DFT results

crystal & space group & case & method & result \\
\hline
Cu3SbS4 & #215 & As at the S position (As(S)), 6.25% As & LDA & density of states within about 0.4 eV of the Fermi energy 0.415 states/eV per atom \\
Ta2Sn3Se10 & #164 & neutral interstitial Li (Li(i)), 45-atom cell & LDA & density of states within about 0.4 eV of the Fermi energy 0.349 states/eV per atom \\
TiCo3 & #12 & - & vdW-DF2 & density of states within about 0.4 eV of the Fermi energy 1.552 states/eV per atom; maximum spin magnetic moment on a single atom 0.000 μ_B \\
IrNi2Pd3 & #38 & - & optB88-vdW & density of states within about 0.4 eV of the Fermi energy 1.649 states/eV per atom; spin polarization P close to the Fermi level -35.05 %; maximum spin magnetic moment on a single atom 0.878 μ_B \\